LiCa3NiO6 (R-3c) by r2SCAN -> modulus of rigidity (G) 32 GPa, tensile modulus 89 GPa